{"compound": "monoclinic HfO2", "space_group": "P21/c", "system": "Y on Hf's site next to interstitial Cu, charge -1, spin 1/2, about C1 symmetry, nucleus: Cu with 3 O at 1.94 to 2.19 Å and 4 Hf at 2.57 to 2.75 Å, part of the defect and with the most spin", "method": "DD-PBE0 on HSE06 geometries", "remark": "transition-metal guests' couplings missed their lab check; this charge is never the stable one", "⁶³Cu isotropic hyperfine constant [MHz]": 2028, "anisotropic part (A∥ − A_iso)/2 of the ⁶³Cu hyperfine interaction [MHz]": 39.9}
{"compound": "wurtzite ZnO", "system": "N–Cu defect pair (N_O–Cu_Zn), charge +3, spin 1/2, about Cs symmetry, nucleus: Cu with 2 O at 1.81 Å and 1 N at 1.88 Å, part of the defect, 1.88 Å from the atom with the most spin", "method": "DD-PBE0 on HSE06 geometries", "remark": "transition-metal guests' couplings missed their lab check; may be spin-contaminated; much of the isotropic part may be the PAW potential's error; the orbital term is left out, and may be large", "⁶³Cu isotropic hyperfine constant [MHz]": 31.0}